Calculated properties

When a Zn atom (bonded to 4 O; 3.84 Å from the defect) at an O vacancy holding one H (charge -1; as H on metal; the missing O was bonded to 1 Ga and 3 Zn; nearest metals Zn at 1.8 Å, Zn at 1.9 Å, Zn at 2.0 Å, Ga at 3.0 Å and In at 3.3 Å) in InGaZnO4 in the amorphous state is calculated with HSE06 on r²SCAN geometries (remark: such values missed their lab check; a learned potential made the glass; it may ionize in a larger cell; metals trap two of the electrons, and in HSE06 such forms are almost never as stable as charge +1), the ⁶⁷Zn quadrupolar coupling constant C_Q is -16.3 MHz.
When a Zn atom (bonded to 4 O at 1.94 to 2.15 Å) in a-GaZnO (Ga:Zn = 1:5) (quenched, defect-free, sample ID 1) is calculated with HSE06 on r²SCAN geometries (remark: such values missed their lab check; a learned potential made the glass), the ⁶⁷Zn quadrupolar coupling constant C_Q is 21.7 MHz.
We ran r2SCAN on a Zn atom (bonded to 4 O; 2.48 Å from the defect) at interstitial H (charge -1; as a hydroxyl; nearest metals Ga at 2.3 Å, Zn at 2.4 Å, Zn at 2.5 Å, Zn at 2.5 Å and In at 3.1 Å) in amorphous multicomponent oxide with In, Ga and Zn cations in a mole ratio of 1:1:2 (remark: such values missed their lab check; a learned potential made the glass; it may ionize in a larger cell; metals trap two of the electrons, and in HSE06 such forms are almost never as stable as charge +1) and found that its ⁶⁷Zn quadrupolar coupling constant C_Q is -24.9 MHz and its EFG tensor asymmetry is 0.76.
We ran r2SCAN on a Zn atom (neighbours O at 1.93, 1.98 and 2.00 Å; H at 1.69 Å; nearest metal Zn at 2.83 Å; 1.69 Å from the defect) at an O vacancy holding one H (charge +1; as H on metal; the missing O was bonded to 1 In and 3 Zn; nearest metals Zn at 1.9 Å, Zn at 2.0 Å, In at 2.3 Å, Zn at 2.4 Å and Zn at 3.1 Å) in a-InZnO (In:Zn = 1:3) (remark: such values missed their lab check; a learned potential made the glass) and found that its ⁶⁷Zn quadrupolar coupling constant C_Q is 9.2 MHz and its EFG tensor asymmetry is 0.42.
When a Zn atom (bonded to 5 O; to 4 O without the defect; 3.99 Å from the defect) at an O vacancy holding one H (charge +1; as H on metal; the missing O was bonded to 2 In and 2 Zn; nearest metals Zn at 2.0 Å, Zn at 2.1 Å, In at 2.1 Å, In at 2.4 Å and Zn at 3.4 Å) in a-InZnO (In:Zn = 1:2) is calculated with r2SCAN (remark: such values missed their lab check; a learned potential made the glass), the ⁶⁷Zn quadrupolar coupling constant C_Q is -15.5 MHz and the EFG tensor asymmetry is 0.89.
When a Zn atom (bonded to 4 O at 1.93 to 2.00 Å) in amorphous multicomponent oxide with In, Ga and Zn cations in a mole ratio of 4:2:3 (quenched, defect-free, sample ID 2) is calculated with r²SCAN with semicore states (remark: such values missed their lab check; a learned potential made the glass), the ⁶⁷Zn quadrupolar coupling constant C_Q is 15.5 MHz.
We ran LAK on r²SCAN geometries on a Zn atom (bonded to 4 O at 1.89 to 2.04 Å) (the lower in coupling of 2 such) in amorphous In-Zn oxide (In:Zn = 1:1) (defect-free, quenched sample 1) (remark: such values missed their lab check; a learned potential made the glass) and found that its ⁶⁷Zn quadrupolar coupling constant C_Q is -23.9 MHz.